When hexagonal SiC (4H, P6₃mc) containing 7.6×10²⁰ O atoms/cm³ in place of 1.56% of the Si atoms (supercell with periodic neutral dopants, hexagonal site, 4 nearest-neighbour C, lattice vectors of the undoped host (r2SCAN), site symmetry m, scalar-relativistic (no SOC)) is calculated with TASK on r2SCAN geometries (remark: not checked against measurements), the calculated band gap Eg of the undoped host is 2.955 eV.
We ran detailed balance with unit sticking on r2SCAN+rVV10//rev-vdW-DF2 on Al(CH3)F2 adsorbed on the Pt(111) surface (remark: the same calculation in rev-vdW-DF2 missed its lab check on binding energies; a bond is so stretched that an adsorbate may be little more than its pieces) and found that its log₁₀ of the desorption rate coefficient in s⁻¹ at 200 °C is -5.5, its log₁₀ of the desorption rate coefficient in s⁻¹ at 300 °C is -1.6 and its log₁₀ of the desorption rate coefficient in s⁻¹ at 400 °C is 1.1.
When gaseous B(SiH3) (name: (silyl)boron) is calculated with binary-encounter-Bethe (BEB) theory on G0W0 levels//ωB97X-D3(BJ) (remark: this method missed its lab check; a structure keeps a stray imaginary mode), the total electron ionization (EI) cross-section maximum is 7.29 Å².
When one N2 molecule in Na2Si2O5 in non-crystalline form (at one cell's bottleneck, in a ring of 2 Na, 3 Si and 5 O atoms, centred 1.27 Å from the nearest atom of the undisturbed glass, closest contact N to Na 2.46 Å) is calculated with PBE0-D3(BJ) on r2SCAN+rVV10 geometries (remark: not checked against measurements; a learned potential made the glass; bonds of the glass change; a lower path may be missing), the bottleneck energy of the easiest permeation path through the glass, relative to the permeant in vacuum is 1.59 eV and the overall diffusion barrier along the optimal minimum-energy path (MEP) through the glass, referenced to the lowest-energy site is 1.27 eV.
When Zr on Si's site next to interstitial K in α-quartz SiO2 (P3221) (charge 0, spin 1/2, about C1 symmetry, nucleus: O with 1 Si at 1.58 Å, 1 Zr at 2.02 Å and 1 K at 2.58 Å, 2.02 Å from the atom with the most spin) is calculated with HSE06 hybrid DFT (remark: this charge is never the stable one), the PAW-sphere p spin population of the atom is 0.004 electrons.
When Sr on Ga's site in β-Ga2O3 (C2/m) (charge +2, spin 3/2, on the Ga site with 6 O at a mean 2.00 Å, about Cs symmetry, nucleus: O with 3 Ga at 1.87 to 2.09 Å, 2.33 Å from the atom with the most spin, mean of 2 alike) is calculated with r2SCAN on HSE06 geometries (remark: a lower, rearranged state exists; a state with opposed spins is lower; the ground state is unsure), the eQV_zz/h at the ¹⁷O nucleus is -3.73 MHz and the Voronoi spin population of the atom is 0.380 electrons.
We ran HSE06 on r2SCAN geometries on an O atom (bonded to 3 In and 1 Zn; 3.12 Å from the defect) at interstitial H (charge +1; as a hydroxyl; nearest metals Zn at 2.2 Å, In at 2.6 Å, In at 2.7 Å, In at 2.7 Å and In at 2.9 Å) in amorphous In-Zn oxide (In:Zn = 1:1) (remark: such values missed their lab check; a learned potential made the glass) and found that its nuclear quadrupole coupling constant C_Q of ¹⁷O is -1.95 MHz.
When an ordered monolayer of the phosphonic acid C11H25O4P (R-PO(OH)2 → RPO3H* + H*, R = 11-hydroxyundecyl, H* on a surface anion) on bare rutile SnO2(110) (3.11 molecules per nm², 2 per cell) is calculated with rev-vdW-DF2 (remark: not checked against measurements; sensitive to the slab's thickness; a proton has passed between the heads, so the equation gives their average form), the ΔE_rxn per molecule (vs uncoated surface + gas, negative if favourable) is -4.18 eV and the grafting energy per unit area from the vapour onto the ungrafted surface (negative = favourable) is -13.0 eV/nm².
We ran ωB97M-V/SMD//B3LYP-D4 on the aqueous oxidation of the Ge-Ge bond of Ge(OGeH3)3-GeH3 (a cluster model of germanium under its native oxide) by peracetic acid (1 M etchant, +3 explicit H2O, multi-step oxidation) (remark: this method missed its lab check) and found that its ΔG(separated reactants → reactant complex) at 25 °C is 14.6 kJ/mol, its Gibbs free energy of the intermediate (adduct) relative to the separated reactants at 25 °C is 31.0 kJ/mol, its Gibbs free energy change from the free reactants to the second transition state (Ge–O bond forms as the Ge–Ge and O–O bonds break, with 2 hydrogen transfers) at 25 °C is 105.7 kJ/mol and its Gibbs free energy of the product complex relative to the separated reactants at 25 °C is -352.5 kJ/mol.
We ran ωB97M-V/SMD//B3LYP-D4 with no outer waters on the complexation reaction [Au(C2H8N2)(H2O)2]³⁺ + C2H8N2 = [Au(C2H8N2)2]³⁺ + 2 H2O in water (ligand, in any protonation state: ethylenediamine) (remark: this method missed its lab check; the method's mean absolute error on like measurements is 9.3 log units) and found that its decadic logarithm of the complexation constant at 25 °C is 37.6 and its ΔrG⦵(25 °C) is -214.6 kJ/mol.
We ran r2SCAN meta-GGA on F diffusing interstitially in Ta2C (P-3m1, No. 164) (highest saddle point for 3D diffusion, F coordinated by 4 Ta and 1 C, host C displaced from lattice sites) and found that its shortest F-Ta interatomic distance is 1.98 angstrom, its shortest F-C interatomic distance is 2.46 angstrom, its d(F–nearest occupied ideal Ta site) is 1.77 angstrom and its d(F–nearest vacant C site) is 2.7 angstrom.
When the reaction Ru(CH2CHCHCH2)(PhEt)* → Ru(PhEt)* + CH2CHCHCH2* on Ru(0001) precovered with 7.5 CO per nm² (1.59 nm² cell, PhEt: ethylbenzene) is calculated with harmonic transition-state theory on RPBE//rev-vdW-DF2 (remark: an adsorbate's ring lies on the surface, and has nearly left its metal; an adsorbed state may be short-lived; a lower path may have been missed; only an estimate, as no saddle converged; may be too fast, as any rise to the separated fragments isn't counted; the reactant is unbound in this method, so this means little), the log10(kf/s⁻¹) at 200 °C is 13.0, the log10(kf/s⁻¹) at 300 °C is 13.1 and the log10(kf/s⁻¹) at 400 °C is 13.1.